First-principles data

the gas-phase ion-pair formation e⁻ + Si(SiMe3)Cl3 → Si(SiMe3)Cl2⁺ + Cl⁻ + e⁻ / CCSD(T)//ωB97X-D3(BJ) (remark: not checked against measurements) / thermochemical threshold E_th(0 K) 7.86 eV
parallel bilayer of GaSe-type AlS on GaS in AbbA CaaC stacking, sites lettered from the bottom, anions in capitals, strained to a common lattice / HSE06 on r2SCAN+rVV10 geometries (remark: not checked against measurements) / VBM relative to the vacuum level above (at 0.20 of the way from Γ to K) -6.533 eV / contribution of layer 1 from the bottom to the valence band maximum 55 % / contribution of layer 2 from the bottom to the valence band maximum 45 % / CBM energy at the M point referenced to the top-surface vacuum level -3.945 eV / fraction of the CBM probability density in layer 1 from the bottom 8 % / fraction of the CBM probability density in layer 2 from the bottom 92 %
the gas-phase protolysis BHBr2 + H2 → BH2Br + HBr / r2SCAN-D4//ωB97X-D3(BJ) / heat of reaction ΔH at 298 K 73.0 kJ mol⁻¹
Si(111), with one CH3 on each top Si atom, F atom (in CF2; bonded to C; one of 2 alike) of reacted CF2 (turned into C2H3F2 (with CH3 from the slab, on Si)), coverage 0.87 per nm² / HSE06 ΔSCF on r2SCAN+rVV10 geometries (remark: not checked against measurements; other products may be lower) / F 1s core-level shift (CLS) from the line of F bound to C in gas-phase CF2 -5.00 eV
interstitial O atom near the interface of Al2O3 with Al0.25Ga0.75N(0001), 5.4 Å into the Al0.25Ga0.75N from interface 2, the N face, (000-1), of Al0.25Ga0.75N against Al2O3, bonded to 2 Al + 2 Ga at charge +2, bonded to 2 Al + 1 N at charge 0 / DFT-HSE06 (remark: one site in one model; shallow levels aren't counted; includes a wider rearrangement of the stack; the defect moves or rebonds away from this site) / q(E_F = E_VBM), Al0.25Ga0.75N 2 e / thermodynamically stable charge state at E_F = E_CBM in Al0.25Ga0.75N 0.00 e
gaseous W(CO)4(py), name: tetracarbonyl(pyridine)tungsten / ωB97M-V//ωB97X-D3(BJ) / W 5d character of the vertically ionized orbital 57 % / O 2p character of the vertically ionized orbital 22 % / C 2p character of the vertically ionized orbital 16 % / root-mean-square (RMS) radius of the orbital from which the electron is removed in vertical ionization 1.9 Å
gaseous NiCl2(NH3), name: amminedichloronickel / G0W0@ωB97X-D3(BJ)//ωB97X-D3(BJ) (remark: not checked against measurements) / binding energy of occupied level 1, counted from the highest, with levels of like energy grouped 10.4 eV / binding energy of occupied level 2, counted from the highest, with levels of like energy grouped 10.7 eV / binding energy of occupied level 3, counted from the highest, with levels of like energy grouped 10.8 eV / binding energy of occupied level 4, counted from the highest, with levels of like energy grouped 11.0 eV / binding energy of occupied level 5, counted from the highest, with levels of like energy grouped 11.2 eV / binding energy of occupied level 6, counted from the highest, with levels of like energy grouped 11.2 eV
single Al atom adsorbed on the Au(111) surface at a biaxial tensile strain of 1.5% / transition-state theory on r2SCAN+rVV10 (remark: not checked against measurements; the adatom is metastable, as it's lower once it enters or rearranges the surface; the prefactor is assumed, and may be tenfold off) / per-path rate constant for adatom exchange with a surface atom at 25 °C 9.2e+09 s⁻¹ / per-path rate constant for adatom exchange with a surface atom at 100 °C 3.2e+10 s⁻¹ / per-path rate constant for adatom exchange with a surface atom at 250 °C 1.4e+11 s⁻¹
gaseous AsFBr, name: bromofluoroarsenic / binary-encounter-Bethe (BEB) theory on G0W0 levels//ωB97X-D3(BJ) (remark: this method missed its lab check) / maximum total electron ionization cross section σ_max 8.85 Å²
a-InGaO (In:Ga = 1:1), In atom (bonded to 5 O at 2.01 to 2.17 Å), defect-free, quenched sample 7 / HSE06 on r2SCAN geometries (remark: such values missed their lab check, which had only other elements; a learned potential made the glass) / indium-115 quadrupolar coupling C_Q -178 MHz
GaF3(01-12) with one added GaF3 unit, reaction Ga* + 3 F* + HBr(g) → GaF2Br(g) + HF(g) at the added Ga atom (originally bonded to 6 F), 2.01 nm² cell / r2SCAN+rVV10 (remark: this method missed its lab check on which materials etch) / overall reaction energy per removed atom 2.43 eV
ZB AlN:Be (Be on 18.8% of cation sites, compensating V_N on 6.25% of N sites), stress-free, one quasi-random Al39Be9N45 cell / r2SCAN+rVV10 / effective coordination number of aluminum 3.8 / mean bond length of aluminum atoms 1.874 Å / effective coordination number of beryllium 3.3 / mean bond length of beryllium atoms 1.732 Å / effective coordination number of nitrogen 3.9 / mean bond length of nitrogen atoms 1.845 Å
a-InZnO (In:Zn = 1:3), metal with a share of the trapped electrons at an O vacancy (charge 0) / LAK on r2SCAN geometries (remark: such values missed their lab check, which had only other elements; a learned potential made the glass; most sites may ionize in a larger cell; some sites include a lasting rearrangement of the glass) / ¹¹⁵In NMR quadrupolar coupling magnitude abs(C_Q), averaged over the 5 sites with 5 In–O bonds each 217 MHz
SiH3Cl adsorbed on (111)-oriented, Ni/Si-terminated NiSi after predeposition of 7.8 Ni atoms per nm², 1.16 nm² cell / r2SCAN+rVV10//rev-vdW-DF2 (remark: the same calculation in rev-vdW-DF2 missed its lab check on clean surfaces; an adsorbed state may be short-lived; it may split as it lands; it binds differently on the clean surface) / coverage-induced change in adsorption energy from the clean surface (positive if weaker) -1.54 eV
a-InZnO (In:Zn = 2:1), In atom (with a share of the trapped electrons; neighbours O at 2.04, 2.19 and 2.51 Å; nearest metal In at 2.88 Å; 2.97 Å from the defect) at an O vacancy holding one H (charge -1; as H on metal; the missing O was bonded to 3 In; nearest metals In at 1.8 Å, In at 2.0 Å, In at 3.0 Å, In at 3.5 Å and Zn at 3.5 Å) / DFT-r2SCAN (remark: a learned potential made the glass; it may ionize in a larger cell; metals trap two of the electrons, and in HSE06 such forms are almost never as stable as charge +1; includes a lasting rearrangement of the glass) / additional s electron count in the atom's sphere compared with its defect-free value 0.28
reaction of IrF5I with HI to form IrF4I2 and HF in the gas phase / ωB97M-V//ωB97X-D3(BJ) (remark: this method missed its lab check on activation energies; strong spin-orbit coupling is left out) / transition-state enthalpy (298 K, quartet, step 2 of 2) relative to infinitely separated reactants -87.7 kJ mol⁻¹
trigonal tantalum carbide Ta2C in P-3m1, nitrogen hopping between interstitial positions, in the fastest direction, within the (001) plane, under 1 bar of N2, as if the solution stayed dilute and no compound formed / r2SCAN + harmonic transition-state theory (remark: not checked against measurements; one saddle of the network is mostly a move of host atoms, with an assumed prefactor; beyond the dilute limit, so only a formal value) / base-10 logarithm of the permeability in atoms per meter per second at 100 °C -0.7 / base-10 logarithm of the permeability in atoms per meter per second at 400 °C 7.5 / base-10 logarithm of the permeability in atoms per meter per second at 800 °C 11.4
cubic La2O3 in Ia-3, Mg on La's site, on the 8a site with 6 O neighbours at a mean 2.45 Å / DD-RSH-CAM / shortest Mg–O bond length, q = +2 1.97 Å / displacement of Mg from the lattice site in charge state +2 0.76 Å / shortest Mg–O bond length, q = +1 2.06 Å / displacement of Mg from the lattice site in charge state +1 0.56 Å / shortest Mg–O bond length, q = -1 2.02 Å / displacement of Mg from the lattice site in charge state -1 0.57 Å
hydroxylated rutile SnO2(110), with 4.7 terminal OH and 4.7 bridging OH per nm², ordered monolayer of the aminosilane C16H37NSi (O-H* + R-SiMe2(NMe2) → O-SiMe2R* + HNMe2, R = dodecyl), 3.11 molecules per nm², 2 per cell / rev-vdW-DF2 (remark: this kind of calculation missed its lab check; sensitive to the slab's thickness) / monolayer height, measured from the uncoated surface's highest atom to the molecules' highest atom with H omitted 11.3 Å
α-cristobalite SiO2(101) surface with 4.9 single silanol groups per nm², C atom (in C8H17N2Ni; bonded to 2 N and C) of the adsorbed product of the step O-H* + Ni(iPr-amd)2 → O-Ni(iPr-amd)* + HiPr-amd (iPr-amd = N,N'-diisopropylacetamidinato), coverage 0.61 per nm² / r2SCAN on r2SCAN+rVV10 geometries (remark: the product may have lower forms; less sure, as electrons probably drifted into a level that the hole pulls down) / net Bader charge of the core-ionized carbon atom, core-hole charge included -0.21 e / core-hole-induced increase in the adsorbate's Bader electron count (overestimates CT) 0.17
pristine monoclinic HfO2(-111), C atom (in C9H21O3Ti; bonded to 3 H and C; one of 6 alike) of the adsorbed product of the step Ti(OiPr)4 → Ti(OiPr)3* + OiPr*, coverage 0.76 per nm² / r2SCAN+rVV10 (remark: the product may have lower forms) / bonded C–H distance 1.09 Å / length of the C–C bond 1.52 Å / Δz above the uppermost heavy atom of the adsorbate-free surface 2.8 Å
In2O3 in the Ia-3 structure with 1.56% substitution of In by Ge (4.8×10²⁰ cm⁻³), periodic array of neutral dopants, site beside 6 O, at the undoped r2SCAN lattice, site symmetry -3, no spin-orbit coupling / TASK on r2SCAN geometries (remark: not checked against measurements; another form is close in energy, and other methods may prefer it) / electron Fermi energy referenced to the conduction band edge 0.759 eV
a-In–Ga–Zn–O with cation ratio In:Ga:Zn = 2:1:3, O atom (bonded to 1 In, 1 Ga and 2 Zn; 2.76 Å from the defect) at an O vacancy holding one H (charge +1; as H on metal; the missing O was bonded to 2 In, 1 Ga and 1 Zn; nearest metals Ga at 1.7 Å, In at 2.2 Å, In at 2.5 Å, Zn at 2.5 Å and Ga at 3.2 Å) / DFT-r2SCAN (remark: not checked against measurements; a learned potential made the glass; without the cell's charged background, about 0.2 eV higher per unit of positive charge; with the core hole its sign may differ) / O 1s XPS binding energy shift (initial-state approximation) referenced to the mean of all O sites in the defect-free film 0.28 eV / ΔE_B(O 1s, initial state) with respect to the same site in the defect-free cell 0.04 eV
Ta_i in amorphous Ru80P20, relaxed from the largest voids, mean over sites / DFT-r2SCAN (remark: a learned potential made the glass) / net Bader charge on Ta at the saddle point of the lowest-barrier jump 1.46 e / Bader volume of Ta at the transition state of the easiest hop 12.4 Å^3 / Ta magmom at the transition state of the easiest hop 0 μ_B / distance between Ta and the closest neighboring atom at the saddle point of the lowest-barrier jump 2.51 Å
β-phase Si3N4 (10-10) surface functionalized with NH2 at 4.5 groups/nm² and NH at 4.5 groups/nm², etch step (*N)2SiF2 + H2O(g) → (*N)SiF2(OH) + *NH (H2O breaking the Si-N back bond; once the site has reacted with 1 HF), 1.32 nm² cell / HSE06-D3(BJ)//r2SCAN+rVV10 (remark: not checked against measurements; other bonds change too) / ΔE_rxn (separated reactants → product, best site found) -0.79 eV
Al2O3 (amorphous) contacted on both sides by TiN(001), O atom (bonded to 3 Al at 1.73 to 1.82 Å; 2.6 Å from the defect's centre; 3.7 Å into the amorphous Al2O3 from the electrode's outer plane) at N on O's site (2.1 Å into the amorphous Al2O3 from the electrode's outer plane) in a stack / PBEsol ΔSCF on r2SCAN geometries (remark: atoms' shifts narrowly missed their lab check; one small model of the interface; the stack has a lower, rebuilt form) / change in the same atom's O 1s binding energy on introducing the defect -0.41 eV / O 1s chemical shift due to initial-state effects, relative to the same atom in the defect-free system -0.39 eV / final-state component of the O 1s CLS vs. the same atom in the defect-free cell -0.02 eV
a-In–Ga–Zn–O with cation ratio In:Ga:Zn = 2:1:2, H atom (neighbours Zn at 1.63 Å (which has 3 O), In at 1.89 Å (4 O); nearest O at 2.81 and 2.86 Å) at interstitial H (charge -1; as H on metal; nearest metals Zn at 1.6 Å, In at 1.9 Å, Ga at 3.4 Å, Zn at 3.5 Å and Zn at 3.5 Å) / HSE06 on r2SCAN geometries (remark: such values missed their lab check, which had only other elements; a learned potential made the glass; usually not the lowest form at this charge) / C_Q(²H) 0.071 MHz / asymmetry parameter η of the electric field gradient tensor 0.31
Si2Cl6 on a fluorinated bixbyite Y2O3(111) slab with 3.1 F in bridging sites per nm², coverage 0.52 per nm², intact / HSE06-D3//r2SCAN+rVV10 (remark: not checked against measurements; at best metastable, as a reacted form is lower in r2SCAN+rVV10) / adsorbate binding energy E_b (more negative = stronger binding) -2.70 eV
β-Ga2O3 in C2/m, defect pair of gallium-site calcium and a missing oxygen atom, on the O site with 3 Ga neighbours at a mean 1.91 Å and the Ga site with 6 O neighbours at a mean 2.00 Å, net spin 0 μB at charge +1 and 1 μB at charge 0 / HISS (remark: one charge is never the lowest (negative U)) / configuration coordinate displacement ΔQ for the +1/0 transition 8.89 amu^½ Å / peak atomic displacement for the +1/0 charge-state pair 1.00 Å
Pt2Si in I4/mmm, in tension along [001], other stresses relaxed / DFT-r2SCAN (remark: past the first instability in r2SCAN) / transverse strain perpendicular to the loading direction and to [100] at 47.5% tensile strain -7.3 %
a-In–Ga–Zn–O with cation ratio In:Ga:Zn = 2:3:1, Ga atom (bonded to 4 O; to 5 O without the defect; 2.19 Å from the defect) at an O vacancy (charge 0; the missing O was bonded to 1 In and 2 Ga; nearest metals Ga at 1.6 Å, In at 1.7 Å, Ga at 2.2 Å, Zn at 2.9 Å and In at 3.1 Å) / DFT-r2SCAN (remark: such values missed their lab check; a learned potential made the glass) / NQCC C_Q for Ga-71 26.4 MHz / asymmetry parameter η of the electric field gradient tensor 0.25
amorphous In-Zn oxide (In:Zn = 1:1), O atom (neighbours Zn at 1.95 Å (which has 4 O), Zn at 1.95 Å (4 O), In at 2.08 Å (6 O), In at 2.53 Å (5 O); 2.95 Å from the defect) at an O vacancy holding one H (charge -1; as H on metal; the missing O was bonded to 1 In and 2 Zn; nearest metals Zn at 1.7 Å, Zn at 1.9 Å, In at 2.1 Å, Zn at 3.3 Å and Zn at 3.5 Å) / DFT-r2SCAN (remark: not checked against measurements; a learned potential made the glass; it may ionize in a larger cell; metals trap two of the electrons, and in HSE06 such forms are almost never as stable as charge +1; without the cell's charged background, about 0.2 eV higher per unit of positive charge; with the core hole its sign may differ) / O 1s XPS binding energy shift (initial-state approximation) referenced to the mean of all O sites in the defect-free film 0.02 eV / ΔE_B(O 1s, initial state) with respect to the same site in the defect-free cell 0.41 eV